At the r2SCAN level, a pair made of boron at an interstitial site and a molybdenum vacancy in molybdenum disilicide in #139 (in a hole beside the vacant site) (remark: not checked against measurements) shows a formation energy relative to that of off-center B on Mo's site of -0.69 eV, a formation energy relative to that of B's most stable site (extreme Mo-rich limit, where a native defect costs no energy) of 7.34 eV, a formation energy relative to that of B's most stable site (extreme Si-rich limit, where a native defect costs no energy) of 0.00 eV and a formation energy relative to that of B's most stable site (chemical potentials midway between their two extremes) of 2.92 eV.